Computed values

When Ag on W's site at the ⟨100⟩ edge dislocation in W (Im-3m) (slip vector ⟨100⟩ on (011), line sense along ⟨011⟩, one defect per 8.9 Å of dislocation length) is calculated with GGA-PBEsol, the distance between Ag and its closest neighboring atom in the bulk is 2.77 Å and the Löwdin charge of Ag in the bulk is 0.62 e.